Calculated properties

O₂₄P₆V₄Zn (space group P-1) was studied in r2SCAN+U, where its hole effective mass along the a axis equals 16 m_0.
Within r2SCAN, Ba₂Ga₃InMg₄ (space group P-4m2) is found to have a V_zz(Ba) of 3.39 ×10²¹ V/m², an asymmetry parameter η of the Ba EFG tensor of 0.20, a magnitude of the Ba quadrupole coupling constant of 19.3 MHz, a highest pure quadrupole resonance frequency of barium of 9.74 MHz, a V_zz(In) of -13.5 ×10²¹ V/m² and an asymmetry parameter η of the In EFG tensor of 0.00.
MnGeAsO (space group P4/nmm) was studied in r2SCAN+rVV10 (remark: elastically unstable), where its density equals 5.50 g/cm^3.
CuPtW (space group P4/nmm) was studied in r2SCAN, where its density of states at the Fermi level equals 0.41 per eV per atom.
BaIn₄Pt₃ (space group P4/mmm) was studied in r2SCAN, where its C11 equals 125 GPa, its C12 equals 59.6 GPa, its C13 equals 79.1 GPa, its C33 equals 133 GPa, its C44 equals 27.3 GPa and its C66 equals 19.4 GPa.
GeIrMn₃ (space group P2₁3) was studied in r2SCAN, where its bulk modulus B_0 equals 136 GPa.
Within r2SCAN, Al₅CaPd₂ (space group Immm) is found to have a minimum palladium–aluminum bond distance d_min of 2.41 Å and a minimum calcium–palladium bond distance d_min of 3.21 Å.
Within HSE06, CaTi(PO4)2 (space group C2/m) is found to have a calculated band gap of 4.08 eV.
Within r2SCAN+U, Ca₇Mn₇O₂₁SrTi (space group P1) is found to have a minimum titanium–oxygen bond distance d_min of 1.79 Å, a minimum manganese–oxygen bond distance d_min of 1.88 Å, a minimum calcium–oxygen bond distance d_min of 2.25 Å and a minimum strontium–oxygen bond distance d_min of 2.48 Å.
Within r2SCAN, BCFe₂Sc (space group Cmcm) is found to have a density of states at the Fermi level of 0.34 per eV per atom.
Within r2SCAN+rVV10, Cs3ScPu2Te6 (space group C2/m) is found to have an E_above_hull of 8 meV/atom, an atomization energy per atom of 3.88 eV atom⁻¹, a density of 6.01 g/cm^3 and a formation energy with SOC of -1.445 eV atom⁻¹.
Within r2SCAN, Ba₂InRh₄Sn (space group P-3m1) is found to have an atomic volume of 25.6 Å³/atom.
Within r2SCAN, Pd₅Y₃ (space group Cmcm) is found to have a C11 of 159 GPa, a C12 of 79.5 GPa, a C13 of 85.5 GPa, a C22 of 151 GPa, a C23 of 86.0 GPa and a C33 of 154 GPa.
Within r2SCAN, YCu5Zn7 (space group Imm2) is found to have a Re(ε) at 633 nm of -15 and an imaginary permittivity ε″ at 633 nm of 14.
Within r2SCAN, Ge₃La₁₀Sb₃ (space group P-62m) is found to have a net magnetization of 0.40 Bohr magnetons per atom.
Within r2SCAN+rVV10, BeMgTe₂ (space group I-42d) is found to have a minimum beryllium–tellurium bond distance d_min of 2.46 Å and a minimum magnesium–tellurium bond distance d_min of 2.78 Å.